Simulation summary

When the gas-phase reaction HfCp2Cl2 + SiH3OH → Hf(OSiH3)CpCl2 + CpH (second reactant: a molecular model of a lone silanol, in its smallest model; surface modeled: silica) is calculated with ωB97M-V//ωB97X-D3(BJ) (remark: not checked against measurements), the Gibbs energy of reaction at 200 °C and 1 bar is -25.0 kJ/mol, the Gibbs energy of reaction at 300 °C and 1 bar is -26.3 kJ/mol and the Gibbs energy of reaction at 400 °C and 1 bar is -27.4 kJ/mol.